Compound, Symmetry, Case, Functional, Remark, Result
atomic Si adsorbed on Co/Si-terminated CoSi(100) precovered with 7.7 O per nm², -, 1.17 nm² surface supercell, r2SCAN+rVV10//rev-vdW-DF2, the same calculation in rev-vdW-DF2 missed its lab check on clean surfaces; the energy of spin polarization is rev-vdW-DF2's; the layer rearranges into a lower form than its reference; the layer has a lower arrangement that the search missed; the slab's lower magnetic state isn't used, "E_f (vs. SiH₄(g), H₂(g)) -0.22 eV; ΔE_ads relative to the clean surface (positive = weaker adsorption) 0.04 eV"
unsupported 6-cation-layer Hf₀.₅Zr₀.₅O₂ (110) slab cleaved from the tetragonal P42/nmc phase, -, "indices defined for lattice constants 3.6, 3.6, 5.2 Å, hafnium and zirconium occupying alternate planes, double-sided adsorption with 1 HCl per side in a 26 Å² cell", one-shot HSE06 on r2SCAN+rVV10 orbitals and geometries, this method missed its lab check; it may have no barrier to the lower form; sensitive to the arrangement of H; only metastable; the k-mesh can miss a band edge, IE from the bulk valence band edge (two-face mean) 8.48 eV
Cu2O(100) with 5.6 bridging OH per nm² (a model of copper's native oxide), -, "reaction Ru(acac)2(CO)2 → Ru(acac)(CO)2* + acac* (Ru(acac)2(CO)2 = bis(acetylacetonato)dicarbonylruthenium), 1.43 nm² cell, gas at 10 Pa", transition-state theory on r2SCAN+rVV10, "this method missed its lab check on sticking probabilities; a lower path may exist; the product can fall back, so it assumes a further step that takes 1 s; with estimated vibrations", "lg(r_net / s⁻¹) per site, competing pathways excluded, T = 150 °C -12.0; lg(r_net / s⁻¹) per site, competing pathways excluded, T = 250 °C -12.8; lg(r_net / s⁻¹) per site, competing pathways excluded, T = 350 °C -13.4; lg(r_net / s⁻¹) per site, competing pathways excluded, T = 450 °C -13.9"
single N-for-O substitution in an amorphous oxide with cation composition In:Ga:Zn = 3:2:1, -, "O site with d(O–Ga) = 1.87 Å, d(O–Zn) = 2.04, 2.09 Å and d(O–In) = 2.10 Å in the defect-free cell, εF at CBM, μ = ½E(N₂) and ½E(O₂)", r²SCAN, "a learned potential made the glass; not checked against measurements, and a related check on crystals missed; one site in one model; includes a lasting rearrangement of the glass", "defect formation energy, q = +1 5.98 eV"
α-Ti, "P6₃/mmc, #194", "migration of the Zr(Ti)–V(Ti) pair, path: the lowest for long-range travel", RPBE, a rival form or path lies close; the same calculation in PBEsol missed its lab check, "migration volume (positive if pressure raises the barrier) -0.2 Å3; slope of migration energy vs. tensile biaxial strain in the (001) plane 22 meV/%; (∂Em/∂ε)_min over orientations, uniaxial stress along [100], tension positive -11 meV/%; largest (most positive) strain coefficient of the migration energy among orientations, under uniaxial tension along [100] 34 meV/%"
wurtzite AlN, -, "Si–O defect pair (Si(Al)–O(N)), charge 0, atom: Si with 3 N at 1.83 to 1.86 Å, part of the defect", r²SCAN, -, Si Bader charge q (ground state) 1.67 e
OH-terminated α-cristobalite SiO₂(101) bearing 4.9 single Si–OH groups per square nanometer, -, "Cl atom (in Cl2HOSi; bonded to Si; one of 2 alike) of the adsorbed product of the step O-SiCl3* + H2O → O-SiCl2(OH)* + HCl (earlier: SiCl4 binds at O-H and loses Cl as HCl), areal coverage of 0.61 per square nanometer", HSE06 ΔSCF on r2SCAN+rVV10 geometries, not checked against measurements; the product may have lower forms, Cl 2p3/2 BE shift (reference: Cl attached to Si in SiCl₄ vapor) -0.81 eV
"Al₀.₇₅Sc₀.₂₅N, layered hexagonal, buckling suppressed by constraint, La dopant on 2.08% of cation sites", -, "unstressed, disorder represented by a single Al₃₅Sc₁₂LaN₄₈ quasirandom cell", r2SCAN+rVV10, -, volume per cation site 21.66 Å3; c/a ratio 1.256
YAl₃N₄, "Cm, #8", "Mo interstitial, ordered alloy", r²SCAN, the guest may have taken a host atom's site; this charge state isn't settled, "shortest Mo–N bond length, q = +5 1.85 angstrom"
MnP-type NiSi, -, "migration of the B(Si)–V(Si) pair, path: the lowest for long-range travel along one line", RPBE, a rival form or path lies close; not checked against measurements, "lowest principal component of the activation elastic dipole tensor, transition state minus the orientation average of the ground state (positive if the crystal expands) -0.2 eV; intermediate principal value of the saddle-point elastic dipole tensor relative to the orientation-averaged ground state (positive = expansive) 3.2 eV; largest eigenvalue of ΔPij = Pij(saddle) − ⟨Pij(ground state)⟩ averaged over orientations (positive for lattice expansion) 5.2 eV"
Al₃Ti, "I4/mmm, #139", "Al-site Cl, Al on 4d in the ideal crystal, tetragonal D0_22 polymorph", r²SCAN, -, defect relaxation volume (256-site supercell) 3.4 Å3; shortest defect–Ti distance 2.80 angstrom
gas-phase abstraction Ir(MeCp)(cod) + H → Ir(cyclo[CH2CH2CHCHCH2CHCHCH])(MeCp) + H2, -, "cod: 1,5-cyclooctadiene", r2SCAN-D4//ωB97X-D3(BJ), the same calculation in ωB97M-V missed its lab check on transition metals' reaction enthalpies, molar reaction enthalpy ΔrH at T = 298 K -68.5 kJ mol⁻¹
reactant complex of the gas-phase reaction RuCp2 + C6H5OH → Ru(OC6H5)Cp + CpH, -, "singlet; second reactant: a molecular model of a phenolic hydroxyl; surface modeled: an oxidised carbon mask, or a resist", ωB97M-V//ωB97X-D3(BJ), not checked against measurements, ΔH_298 with respect to the isolated reactants -32.6 kJ mol⁻¹
CH₃C(O)OOH + SiF₂(OH)(SiH₃) reaction yielding CH₃COOH + SiF₂(OH)(OSiH₃) in water, -, "in pure water, 1 M undissociated molecules, continuum solvation only", PBE0-D3(BJ)/SMD//B3LYP-D4, checked against only a few measurements, reaction Gibbs energy ΔrG at 25 °C -515.2 kJ mol⁻¹
bare Si₀.₅Ge₀.₅(100) in the p(2×2) buckled-dimer reconstruction, -, "surface Si atom (bonded to 2 Si, and to O of the adsorbate; 0.6 Å below the adsorbate-free surface's top heavy atom) beside reacted MoO2Cl2 (split into ClMoO2 (on Ge and Si) and Cl (on Si)), areal coverage of 0.82 per square nanometer", r2SCAN+rVV10, one random arrangement of the alloy; other products may be lower, Si-Si bond length (min) 2.35 angstrom; longest Si–Si bond 2.37 angstrom; surface–adsorbate Si–O bond length 1.68 angstrom
the aqueous cleavage of the W-O bond of WO2(OH)-OWO2OH (a cluster model of WO3) by HF, -, "3 further explicit waters, etchant at 1 mol/L, a path on which the metal first binds the new group", B3LYP-D4/C-PCM, "this method missed its lab check; the metal has fewer neighbors than in many solids, so may react far more easily than its film; the metal may hold too few waters; ωB97M-V's barriers on metals are below measured ones; forms with a further bridge, which can be much lower, were left out", "Gibbs free energy rise ΔG (25 °C, between the two barrier-defining points of ωB97M-V) 49.2 kJ mol⁻¹"
zincblende SiC, -, "C-site Na, chemical potentials referenced to the elemental phases", HSE, not converged with the cell's size; not checked against measurements, ΔEf(q = +1) with the Fermi energy at the VBM 7.59 eV
rutile TiO₂, -, Ni interstitial, G0W0 from r2SCAN + r2SCAN relaxation energies, a lower state may be missing; less sure for a partly filled d or f shell; the host's gap is unsure; not converged with the cell's size; not checked against measurements, trap level Et − Ev (4+/3+) 0.87 eV
perovskite BaTiO₃ with 1 N_O and 1 F_O substitutions in 8 formula units, -, "most favorable arrangement found, cell and ions relaxed, space group Cm (No. 8), referred to pseudo-cubic axes a ≤ b ≤ c", GGA-PBEsol, not checked against measurements; includes local shifts around the defects, average Ti polar off-centering along a 0.053 angstrom; average b-axis polar displacement of titanium atoms 0.053 angstrom; mean Ti polar displacement ⟨uc⟩ 0.125 angstrom
NbPd₂, "Immm, #71", "(100) surface orientation, [010] transport direction, no grain boundaries, purely diffuse surface scattering", r2SCAN + a Boltzmann size-effect model, not checked against measurements; its bulk resistivity comes from a calculation that missed its lab check, "film resistivity ρ at t = 5 nm, T = 295 K 19.1 micro-ohm cm; film resistivity ρ at t = 10 nm, T = 295 K 15.1 micro-ohm cm; film resistivity ρ at t = 20 nm, T = 295 K 12.9 micro-ohm cm"
Mo3Al, Pm-3n, interstitial Al, r²SCAN, this method missed its lab check on diffusion in compounds, "diffusion barrier 0.17 eV; Q (formation plus migration), stoichiometric crystal at 300 °C 7.33 eV"
bare W(110), -, "HfCl4 adsorbed on a full inhibitor layer of trimethoxy(phenyl)silane (bound by SiPh(OMe)3 → SiC9H13O3* + ½ H2; 1.3 per nm²), 1.48 nm² cell", transition-state theory on r2SCAN+rVV10, "not checked against measurements; the inhibitors move aside, over an unknown barrier; with estimated vibrations", "Arrhenius activation energy of molecular desorption at 250 °C 1.58 eV; log10 of the pre-exponential for desorption of the adsorbed molecule without reaction, in s⁻¹, at 250 °C 18.3; log10 of the molecular desorption rate constant in s⁻¹ at 150 °C -0.6; log10 of the molecular desorption rate constant in s⁻¹ at 250 °C 3.1; log10 of the molecular desorption rate constant in s⁻¹ at 350 °C 5.5"
Sb + Re system (two neutral atoms in free space), -, "spin treatment: unrestricted, state: lowest found", scalar-relativistic r2SCAN, -, 2M_S at R = 1.6 Å 2; 2M_S at R = 2 Å 2
Cl_O defect in a-Ga-Zn-O (Ga/Zn = 1/5), -, -, r²SCAN, a learned potential made the glass; not checked against measurements, "site-to-site spread (1σ) in the reaction energy of filling V_O from ½Cl₂ (empty q = 0, filled q = +1, EF at the CBM) 0.54 eV; site-to-site spread (1σ) in the reaction energy of filling V_O from ½Cl₂ (empty q = +2, filled q = +1, EF at the CBM) 0.61 eV"